Calculated properties

Sr2TiO3F2 (P4/nmm), (100) surface, 3.8 Å film by DFT (r2SCAN) → ionization potential 6.39 eV
Ga2 Rh2 Y1, slab model of the (100) surface, thickness t ≈ 8 Å (ordered-cell indices), Ge substitution at the outermost Ga sites by DFT-PBEsol → work function 4.17 eV
Cl6 Li1 Rb2 Ti1 (10-10) (#164), 6.0 Å thick layer by PBEsol+SOC → largest spin moment on one atom 0.849 μB, largest orbital moment on one atom, in size 0.088 μB
Al3 Pt2 (#164), Mg_Pt, 1 out of 18 by SCAN (remark: doubtful: it includes the strain energy of another functional's geometry) → substitution energy 3.70 eV
rock salt CrN (001) (#225), 18.2 Å thick layer by DFT (LDA) (remark: not the ground state) → work function 3.92 eV
Ir2Si (Pnma) by DFT (LDA) → density of states within about 0.4 eV of the Fermi level 0.500 states/eV per atom
ZnInGa (C2/m), (001) surface, 6.0 Å film by DFT (r2SCAN) (remark: doubtful) → density of states within about 0.2 eV of the Fermi level 0.372 states/eV per atom
Al4 Ge2 Rh1 Y1 (#166), neutral Al_Ge, 32-atom host supercell by DFT (LDA) → density of states within about 0.4 eV of the Fermi level 0.303 states/eV per atom